Simulation summary

At the HSE06 hybrid DFT level, Sr4SiGe3F4 (Pm) shows a D_calc of 4.475 g cm⁻³, a mean NN distance of 2.512 angstrom, a lattice parameter along the a axis of 7.034 angstrom, a unit-cell parameter b of 4.062 angstrom, a length of lattice vector c of 9.042 angstrom and a lattice angle β of the conventional cell of 105.0 degrees.
According to r2SCAN+D3(BJ)-ATM, the point defect Sn_As (4-fold site) in Ba3PAs (Cmmm) (site fraction 1/6) has a substitutional energy of 1.68 eV.
At the DFT-LDA level, a (11-20) slab of Np2NSb (R-3m) (film 10.0 angstroms in thickness) shows an electronic DOS in a window of about ±0.2 eV centered on the Fermi energy of 2.976 states/eV per atom and an electron spin polarization in an energy window around E_F of 75.18 %.
At the DFT (PBEsol) level, a (001) slab of NaO3Cl (P2_13) (film 9.9 angstroms in thickness) shows a surface energy γ of 0.14 J/m2.
At the r2SCAN meta-GGA level, Cu12AlSn3 (P-6m2) (remark: doubtful) shows a mixing energy relative to Cu3Sn and Cu3Al in the P63/mmc structure of 16.88 meV per atom.
At the HSEsol level, a two-dimensional structure of NiC4N2H8O4 (C2/m) (thickness of 2 layers) shows an electron affinity (EA) of 2.71 eV.
At the HISS level, InAl4As4Sb (R3m) (remark: doubtful) shows an average electron effective mass of 0.12 m₀.
At the DFT (PBEsol) level, the point defect Y_Ba in NaBa3RuO6 (R-3c) (site fraction 1/12) (remark: not the ground state) shows a net spin magnetic moment per cell of 11 Bohr magnetons and a largest local spin magnetic moment μ_spin of 1.500 Bohr magnetons.
At the HSE06 hybrid DFT level, KNa2PO3S (Cm) shows a calculated widest gap in the density of states around E_F of 5.302 eV and a calculated gap between the highest occupied and lowest unoccupied levels of 5.302 eV.
At the HSE06+D3(BJ) level, the point defect v_V^× (8-fold site) in V3O7 (Pmmn) (in the oxygen-rich limit, using a cell of 40 atoms) (remark: doubtful: it includes the strain energy of another functional's geometry) shows an energy of formation of 2.40 eV.
At the SOGGA level, the point defect Te_Cu (site 2 of 2) in enargite Cu3AsS4 (site fraction 1/12) shows an electronic DOS in a window of about ±0.4 eV centered on the Fermi energy of 0.308 states/eV per atom.
At the HSE06 hybrid DFT level, Ba2AgAuAs2 (P-6m2) shows an electronic DOS in a window of about ±0.4 eV centered on the Fermi energy of 0.032 states/eV per atom.